Simulation summary

Formula, Symmetry, Case, Functional, Remark, Result
cubic NiSi₂, "Fm3̄m, #225", "potassium diffusion by exchange with a vacancy, replacing silicon, with a silicon-site vacancy as its partner", r²SCAN, not checked against measurements; activation energies built on it missed their lab check, "activation energy for migration in three dimensions 2.44 eV; highest saddle-point energy for solute jumps, relative to the most stable solute–vacancy pair 2.44 eV"
cubic TaC, "Fm3̄m, #225", substitutional calcium on the tantalum site (Ca(Ta)), r²SCAN, not checked against measurements, heat of solution of calcium (references: bulk Ca and bulk Ta) 1.60 eV
a-InGaZnO (In:Ga:Zn = 5:1:3), -, "O atom (neighbours Ga at 1.82 Å (which has 4 O), Zn at 1.99 Å (4 O), In at 2.10 Å (5 O); 2.57 Å from the defect) at an O vacancy (charge +2; the missing O was bonded to 2 In and 1 Ga; nearest metals In at 1.4 Å, In at 2.5 Å, Zn at 2.9 Å, Ga at 3.0 Å and Zn at 3.3 Å)", r²SCAN, such values missed their lab check; a learned potential made the glass; includes a lasting rearrangement of the glass, C_Q (e²qQ/h) of ¹⁷O 6.07 MHz; asymmetry parameter η of the electric field gradient tensor 0.19
the reaction CH2N(CH)CH2* → CH2NCH2* + CH* on Pt(111), -, -, RPBE//rev-vdW-DF2, -, activation energy from the adsorbed reactant 0.74 eV
Ta(CH₃)(NH)Cl₂* dissociation into Ta(CH₃)Cl₂* + NH* on the nitrogen-terminated (101̄1) surface of ε-TaN, -, -, r²SCAN+rVV10//rev-vdW-DF2, this method puts whole depositions too far uphill, reaction energy at infinite separation of the adsorbed species 0.08 eV
PtSSe-over-PtSe₂ heterostructure (S-Pt-Se upward) with a top-layer displacement of 1/6 along the long cell diagonal relative to AbC CaB stacking, -, "commensurate cell strained to a common lattice, A/B/C lettering from the lowest plane up, upper case for anions, AbC AbC at a shift of 1/3", r²SCAN+rVV10, not checked against measurements, total energy relative to the AbC AbC-stacked bilayer 84.46 meV per unit cell; interlayer distance between facing atomic planes 3.394 Å; electrostatic potential difference (vacuum above minus vacuum below) 586.4 mV
Cl-segregated W(001)/TiN(001) coincidence interface, -, "solute coverage 1 atom per 0.80 nm², 8:9 coincidence cell, 45° rotation, TiN strained -0.2% and -0.2%", r²SCAN, "this method missed its lab check; an idealized interface, with no sites tried inside the TiN; a lower, rearranged form isn't counted", "Rice-Wang ΔW_sep per solute, solute retained on the cleaved TiN surface (< 0 embrittling) -3.02 eV; change in ideal work of separation per unit area on solute segregation, solute remaining on the TiN surface -0.60 J m-2"
α-cristobalite SiO2(101) with 4.9 single silanols per nm², -, "band of the bend of CH bonded to two C and Hf (the 6th highest in wavenumber of 6 such; 6 modes per cell) at the reacting site after the step O-H* + HfCp2Cl2 → O-Hf(C5H5)2Cl* + HCl, 1.6 nm² cell", r²SCAN+rVV10, not checked against measurements; the product may have lower forms, out-of-plane IR intensity per cell 33 km/mol
"Ge(110) capped by a monolayer of F, one on each topmost Ge", -, "etch step (*Ge)GeF3 + F(g) → *Ge• + GeF4(g) (F• breaking the last Ge-Ge back bond; once the site has reacted with 2 F2), 1.36 nm² surface cell", HSE06-D3(BJ)//r²SCAN+rVV10 with a ωB97M-V cluster correction, r2SCAN+rVV10 missed its lab check on barriers; no saddle was found; other bonds change too; semilocal DFT tends to lower or remove radicals' barriers, "maximum energy climb along the path through desorption, from any state to a later one 0.42 eV"
O/Ru(101̄0) at a coverage of 2.2 atoms/nm², -, "recoil ejection of O from the surface, T = 0 K, cell area A = 0.92 nm², outward recoil ⊥ surface, outermost O bound to 3 substrate Ru atoms", r²SCAN molecular dynamics, not checked against measurements, "estimated kinetic energy remaining in the outward motion of O once free of the surface, given a recoil of 6.315 eV 0.04 eV; estimated kinetic energy remaining in the outward motion of O once free of the surface, given a recoil of 8.209 eV 2.15 eV"
non-crystalline In-Zn oxide of metal composition In:Zn = 5:1, -, "In atom (bonded to 5 O at 2.04 to 2.18 Å), melt-quench model no. 3, without defects", r²SCAN, "such values missed their lab check, which had only other elements; a learned potential made the glass", ¹¹⁵In quadrupolar coupling constant C_Q 111 MHz; asymmetry parameter η of the electric field gradient tensor 0.72
zinc-blende ZnS, -, carbon interstitial (Cᵢ), DD-RSH-CAM, a lower state may be missing; a charge may not be stable; this method missed its lab check, maximum stable charge state 4 e